Calculations on MgMn2Rh2P4 (P21/m) with r2SCAN+rVV10 yield a crystallographic density Dx of 5.65 g/cm^3, a cohesive energy of 4.41 eV atom⁻¹ and a DOS(EF) of 0.323 per eV per atom.

Experiment gives Fe2O3 (γ (maghemite), cubic) a saturation moment per atom of 0.48 μB. With HSE06, we obtain for diiron trioxide (Fe2O3) (C2/m) a magnetic moment of 0.5 μB per atom.

Experimentally, GeSe2 (orthorhombic) has a density of 4.345 g/cm³. Experimentally, GeSe2 (phase not stated) has a cohesive energy of 3.14 eV per atom (heats of formation). Calculations on germanium(IV) selenide (GeSe2) (P42/nmc) with r2SCAN+rVV10 yield a crystallographic density Dx of 4.99 g/cm^3 and a cohesive energy of 3.43 eV atom⁻¹.

With r2SCAN+U, we obtain for InCrO3 (R3c) a calculated lowest direct bandgap of 2.60 eV.

Calculations on Co2HfSnO6 (Pc) with r2SCAN+U+rVV10 yield a calculated lowest direct bandgap of 2.92 eV.

With r2SCAN+U, we obtain for BaCaCo4O7 (Pna21) a crystallographic density Dx of 4.93 g/cm^3 and an energy relative to competing phases of 14 meV/atom.

Calculations on bismuth(I) bromide (BiBr) (P-3m1) with optB86b-vdW yield a ΔHf of -0.2 eV atom⁻¹.

Calculations on the (0001) surface of VZn2 (P6/mmm) with r2SCAN+D4 yield a surface energy per unit area of 1.8 J/m2.

With r²SCAN, we obtain for Th2Co2In (P4/mbm) a shear modulus of 33 GPa and an elastic modulus of 90 GPa.

Calculations on AlMoSiO5 (Pmc21) with r²SCAN yield a crystallographic density Dx of 4.07 g/cm^3, an energy relative to competing phases of 93 meV/atom and a cohesive energy of 6.18 eV atom⁻¹.

With r2SCAN+U, we obtain for Mn2IrO6 (P-421m) a ΔHf of -1.6 eV atom⁻¹.

Calculations on Fe2TcO5 (P-3c1) with HSE06 yield a calculated lowest direct bandgap of 2.37 eV, a crystallographic density Dx of 5.86 g/cm^3 and an energy relative to competing phases of 33 meV/atom.